First-principles data

We ran TM on Ag2CaSiSeS3 (#1) (remark: doubtful: it relaxed to a cell whose proportions differ from the given one's by over 8%) and found that its energy of formation is -0.81 eV/atom.
We ran GGA-PBEsol on In3GaP3Bi (#25) and found that its energy of formation is -0.11 eV/atom.
When InPbI2Br (Cm) is calculated with GGA-PBEsol, the energy of formation is -0.76 eV/atom.
We ran LDA on AlNi6Zr (#123) (remark: doubtful: it includes the strain energy of another functional's geometry) and found that its energy of formation is -0.49 eV/atom.
When GaAlIn2N3Sb (#6) is calculated with GGA-PBEsol, the energy of formation is -0.10 eV/atom.
When SrPd5 (P6/mmm) is calculated with vdW-DF2, the energy of formation is -0.48 eV/atom.
We ran mBEEF on AlCuNiTa (#216) and found that its energy of formation is -0.32 eV/atom.
When cesium telluride (Cs2Te) (#225) is calculated with MS0, the energy of formation is -1.15 eV/atom. As measured, Cs2Te (Pnma) has a formation enthalpy of -361.42 kJ/mol (solution calorimetry).
When SnAgNiPd (#119) is calculated with SevenNet-0 (machine-learned potential) (remark: doubtful: it relaxed to a cell whose proportions differ from the given one's by over 8%), the energy of formation is -0.20 eV/atom.
We ran SOGGA on MoWTi6C4 (#160) and found that its energy of formation is -0.56 eV/atom.
We ran GGA-PBEsol on CaMgIn2 (Fm-3m) and found that its energy of formation is -0.35 eV/atom.
When GaAlIn2As2PSb (Pm) is calculated with r²SCAN, the energy of formation is -0.35 eV/atom.
When InB3Sb4 (#115) is calculated with GGA-PBEsol, the energy of formation is 0.42 eV/atom.
We ran r²SCAN on AgY3Mg3Si2 (#189) and found that its energy of formation is -0.60 eV/atom.
When K4HgSb2 (R-3m) is calculated with r²SCAN, the energy of formation is -0.57 eV/atom.
We ran PBEsol+D3 on Sn4O2F2IBr (#35) (remark: doubtful: it includes the strain energy of another functional's geometry) and found that its energy of formation is -1.50 eV/atom.
We ran GGA-PBEsol on Cs2AgRhH6 (P-3m1) and found that its energy of formation is -0.29 eV/atom.
When BiAg3Te4 (#12) is calculated with TM (remark: doubtful: it includes the strain energy of another functional's geometry), the energy of formation is -0.03 eV/atom.
We ran LDA on Al2CuZnPd4 (#65) (remark: doubtful: it includes the strain energy of another functional's geometry) and found that its energy of formation is -0.70 eV/atom.
When WPt2 (I4/mmm) is calculated with PET-OMAD-S (machine-learned potential), the energy of formation is -0.22 eV/atom.
When RuMo2Ti (#71) is calculated with r²SCAN, the energy of formation is -0.24 eV/atom.
When Y2B3C (#44) is calculated with r²SCAN, the energy of formation is -0.54 eV/atom.
We ran MACE-MPA-0 (machine-learned potential) on NiWTi2 (#225) and found that its energy of formation is -0.18 eV/atom.
We ran r²SCAN on WSi5C6 (#156) and found that its energy of formation is -0.14 eV/atom.
When CdCu2GeS3Se (#8) is calculated with GGA-PBEsol, the energy of formation is -0.41 eV/atom.
We ran RPA@PBEsol on PtRuSc2 (#123) (remark: doubtful: it includes the strain energy of another functional's geometry) and found that its energy of formation is -0.98 eV/atom.
When Ti6N (P-31m) is calculated with WC (remark: doubtful: it includes the strain energy of another functional's geometry), the energy of formation is -0.58 eV/atom.
We ran optB88-vdW on Sc3K3Se2STe3 (#8) and found that its energy of formation is -1.62 eV/atom.
When InAl3N2As2 (P3m1) is calculated with revTPSS (remark: doubtful: it includes the strain energy of another functional's geometry), the energy of formation is -0.27 eV/atom.
When Cu2ZnBr4 (P-42m) is calculated with revTPSS, the energy of formation is -0.47 eV/atom.
When Sn2Si3Ge5 (R3m) is calculated with HSE, the energy of formation is 0.09 eV/atom.
When AlScSi (#109) is calculated with r²SCAN, the energy of formation is -0.47 eV/atom.